Computed values

Crystal, Space group, Case, Functional, Remark, Energy above its best site at the step [eV]
Ru, P63/mmc, "atomic Cl adsorbate on the (0001)-oriented surface, unreconstructed, with the A step (close-packed, with a square microfacet), on the vicinal (01-19) surface with terraces 10.5 Å wide on average, between A and B steps in turn, one Cl per 8.1 Å of step, with Cl at the step, in an fcc hollow, bonded to 1 Ru of the step's edge and 2 Ru of the terrace", DFT (PBEsol), not checked against measurements; on a coarse k-mesh; may be a saddle, 0.28